As measured, Cu2ZnGeTe4 (I-42m) has a density of 6.067 g/cm³ (stannite, 300 K, X-ray).
Task: estimate the r2SCAN+rVV10 result for Cu2ZnGeTe4 in #121.
Answer: density 6.02 g/cm³, cohesive energy 3.21 eV/atom and states at Fermi level 0.035 per eV per atom

Task: estimate the PBEsol+DMFT at 600 K with a fixed double counting, paramagnetic result for Ti3TaC4 in Pm-3m.
Answer: paramagnet's gap by DMFT 0.0 eV, mass enhancement by DMFT 1.10, electronic heat capacity coefficient γ by DMFT, per formula unit 4.7 mJ/(mol K²), instantaneous local moment by DMFT 1.496 μB and lasting local moment by DMFT 0.00 μB

Q: What does r²SCAN give for the (011) facet of CuAlSnS4 in #74 (remark: may be polar)?
A: The surface energy is 0.6 J/m².

Q: What does r²SCAN give for the (100) facet of PtSbS in #198?
A: The surface energy is 0.4 J/m².